band alignment in G0W0 (on r2SCAN's bands) predicts that the (010) surface of RbNdMo2O8 in Pbcn (remark: 4f levels left out) has an ionisation energy by G0W0 at the most stable face of 7.03 eV and an electron affinity by G0W0 of 0.97 eV.
r2SCAN+rVV10 gives HfNb2Te9 in P21/m a density of 7.47 g/cm³, an energy above competing phases of 45 meV/atom, a cohesive energy of 4.05 eV/atom and a states at Fermi level of 0.28 per eV per atom.
r2SCAN+rVV10 gives Au$_2$AgCs$_2$ in Cmce an energy of formation of -0.18 eV per atom.
r2SCAN gives α-Fe2O3 in R-3c a mean linear thermal expansion at 300 K in the full quasi-harmonic approximation by r2SCAN of 8.3 10⁻⁶/K and a share of the positive part of the expansion at 300 K that modes with a negative Grüneisen parameter cancel, by r2SCAN of 0.00 %. As measured, it has a linear thermal expansion coefficient of 12.5 10⁻⁶/K.